Simulation summary

surface reaction SiHN(CH3)2_ads → N(CH3)2_ads + SiH_ads on C54 TiSi2(111), Si termination | RPBE//rev-vdW-DF2 | forward activation barrier from the adsorbed reactant 0.87 eV